Ge vacancy near the interface of pseudomorphic Ge on Si(001), 2.2 Å deep on the Ge side of interface 1, 4 Ge bonds at the site by HSE06 (remark: one site in one model; this method missed its lab check) → vertical CTL (-2 → -1) referenced to the Ge VBM 0.16 eV, relaxation energy after the vertical transition from charge -2 to -1 0.13 eV, ΔQ (-1/-2) 3.0 amu^½ Å